Hf1 Ru1 Ta4 (P4mm) by r2SCAN -> ΔEf -0.2 eV/atom
Ge1 Mn1 O6 Sn1 (P42nm) by r2SCAN+U -> ΔEf -1.9 eV/atom
Hf1 N2 Ta1 (P63/mmc) by r2SCAN -> ΔEf -1.5 eV/atom
Hg3 O6 Te1 (Ia-3d) by r2SCAN+rVV10 -> ΔEf -0.7 eV/atom
Ti2GaN MAX phase by r2SCAN -> ΔEf -1.3 eV/atom
Na2ZnSiS4 (Pc) by r2SCAN+rVV10 -> ΔEf -1.1 eV/atom
Be5 Si3 (P63/mmc) by PBEsol -> ΔEf 0.3 eV/atom
C1 Ta2 Zn1 (P63/mmc) by PBEsol -> ΔEf -0.4 eV/atom
As1 Cd1 Rb1 Te3 (Pmn21) by r2SCAN -> ΔEf -0.5 eV/atom
Be2 Mo1 O4 (Pnma) by r2SCAN -> ΔEf -2.3 eV/atom
B4 La1 Ru1 (Pbam) by r2SCAN -> ΔEf -0.5 eV/atom
Mg12 S22 Se1 (P3) by HSE06 -> ΔEf -1.0 eV/atom